| Formula | Symmetry | System | Functional | Remark | Result |
|---|---|---|---|---|---|
| La2TiFeO6 | P4/mmm | - | PBE+U | - | density of states within about 0.2 eV of the Fermi level 0.217 states/eV per atom; spin polarisation near the Fermi level -71.36 % |
| WVSe4 | P-6m2 | - | LDA | - | density of states within about 0.2 eV of the Fermi level 0.373 states/eV per atom; spin polarisation near the Fermi level -20.63 %; largest spin moment on one atom 0.643 μB |
| Ga2NP | P-3m1 | at 3 GPa | rev-vdW-DF2 | - | density of states within about 0.2 eV of the Fermi level 0.253 states/eV per atom |
| PdTe2 | P-3m1 | -1% biaxial strain in the (0001) plane | LDA | - | density of states within about 0.2 eV of the Fermi level 0.504 states/eV per atom |
| WN | P63mc | - | LDA (VWN) | - | density of states within about 0.2 eV of the Fermi level 0.693 states/eV per atom; mean Fermi velocity 3.909 10⁵ m/s |
| A15 Nb3Sb | - | biaxially strained by +0.8% in the (001) plane | PBEsol | doubtful | density of states within about 0.2 eV of the Fermi level 0.483 states/eV per atom |
| FeCo3 | No. 47 | uniaxial strain ∥ [010]: +2%, transverse dimensions constant | PBEsol | - | density of states within about 0.2 eV of the Fermi level 0.992 states/eV per atom; mean Fermi velocity 3.093 10⁵ m/s; spin polarisation near the Fermi level -60.66 %; largest spin moment on one atom 2.471 μB; energy relative to the unstrained cell 3.610 meV/atom; uniaxial stress, positive in tension 5.661 GPa |
| Ta2Rh | No. 140 | in the unit cell of Zr2Rh | AM05 | - | density of states within about 0.2 eV of the Fermi level 1.032 states/eV per atom |
| SbPt7 | No. 225 | - | AM05 | - | density of states within about 0.2 eV of the Fermi level 1.081 states/eV per atom |
| Sb2POBr | No. 129 | - | PBEsol | - | density of states within about 0.2 eV of the Fermi level 0.180 states/eV per atom |
| PbSi3CGe3 | No. 160 | at 1.5 GPa | SCAN | - | density of states within about 0.2 eV of the Fermi level 0.144 states/eV per atom |
| NbMo | No. 65 | - | PBE | - | density of states within about 0.2 eV of the Fermi level 0.631 states/eV per atom; mean Fermi velocity 7.462 10⁵ m/s |
| Sr2TaSnO6 | No. 123 | at 2.5 GPa | PBEsol | - | density of states within about 0.2 eV of the Fermi level 0.185 states/eV per atom |
| Ni3Zn3GaSb | No. 38 | at 8 GPa | PBEsol | - | density of states within about 0.2 eV of the Fermi level 0.380 states/eV per atom |
| Au3CuNi2Sn2 | Amm2 | -3.6% uniaxial strain along [100] | r2SCAN | - | density of states within about 0.2 eV of the Fermi level 0.461 states/eV per atom; energy relative to the unstrained cell 6.467 meV/atom; uniaxial stress, positive in tension -3.069 GPa |
| NiSi2 | Fm-3m | at 4 GPa | PBEsol | - | density of states within about 0.2 eV of the Fermi level 0.294 states/eV per atom; mean Fermi velocity 6.468 10⁵ m/s |
| Ni4AgCuSn2 | No. 123 | uniaxial strain ∥ [100]: +1%, transverse dimensions constant | PBE | - | density of states within about 0.2 eV of the Fermi level 0.643 states/eV per atom |
| KScPb2O6 | No. 38 | at 10 GPa | PBE | - | density of states within about 0.2 eV of the Fermi level 0.027 states/eV per atom |
| Mo2Pt3Pd | Pmm2 | +2% biaxial strain in the (001) plane | LDA (VWN) | - | density of states within about 0.2 eV of the Fermi level 0.641 states/eV per atom |
| ZrSi | No. 65 | - | r2SCAN | - | density of states within about 0.2 eV of the Fermi level 0.405 states/eV per atom; mean Fermi velocity 4.777 10⁵ m/s |
| Cu2NiAg | No. 216 | at 10 GPa | PBE | - | density of states within about 0.2 eV of the Fermi level 0.425 states/eV per atom; mean Fermi velocity 6.090 10⁵ m/s |
| Si5CGe4 | No. 160 | +2% axial strain in the [0001] direction | MS2 | - | density of states within about 0.2 eV of the Fermi level 0.040 states/eV per atom |
| γ′-Fe4C | - | +0.8% axial strain in the [110] direction | PBE | - | density of states within about 0.2 eV of the Fermi level 1.023 states/eV per atom; spin polarisation near the Fermi level -71.13 %; largest spin moment on one atom 2.801 μB; energy relative to the unstrained cell 0.201 meV/atom; uniaxial stress, positive in tension 0.899 GPa |
| PbCdTe2 | R-3m | - | LDA | doubtful | density of states within about 0.2 eV of the Fermi level 0.128 states/eV per atom |